formula; space group; case; functional; remark; result
wurtzite GaN; P63mc; Li on Ga's site next to Mn on Ga's site, charge 0, spin 1, about Cs symmetry, nucleus: Mn with 4 N at 1.71 to 1.84 Å, part of the defect and with the most spin; DD-PBE0 on HSE06 geometries; "not checked against measurements; the sign means little, as η is near 1"; ⁵⁵Mn quadrupole coupling constant CQ 16.9 MHz
rutile (titania); -; Mn_Ti defect, charge 0, spin 3/2, about D2h symmetry, nucleus: Mn with 6 O at 1.90 to 1.93 Å, part of the defect and with the most spin; PBEsol on HSE06 geometries; not checked against measurements; ⁵⁵Mn quadrupole coupling constant CQ 11.8 MHz
hafnon (hafnium orthosilicate); -; Mn_Hf defect, charge 0, spin 3/2, about C2v symmetry, nucleus: Mn with 6 O at 1.91 to 2.11 Å, part of the defect and with the most spin; HSE; not checked against measurements; "⁵⁵Mn quadrupole coupling constant CQ -32.5 MHz; asymmetry parameter of the electric-field-gradient (EFG) tensor 0.66"